Computed values

Within DFT (PBE), the (100) surface of alpha-cristobalite SiO2 in P43212 (7.6 Å film) is found to have an ionization energy of 8.0 eV. Experiment gives SiO2 (amorphous) an ionisation energy of 9.4 eV.